Calculated properties

TiTa4B6 in Cmmm was studied in r2SCAN, where its shear modulus equals 235 GPa and its E equals 556 GPa.